zinc(II) oxide, sulfur dopant on an oxygen site neighboring a vacant zinc site (SO–VZn), charge -1, spin 1/2, about Cs symmetry, nucleus: S with 3 Zn at 2.30 to 2.31 Å, part of the defect and with the most spin by hybrid DFT (HSE06) (remark: this charge is never the stable one; the isotropic part lacks core polarization) → isotropic ³³S hyperfine constant 91.0 MHz, anisotropic ³³S hyperfine parameter b (A∥ = a + 2b) 55.8 MHz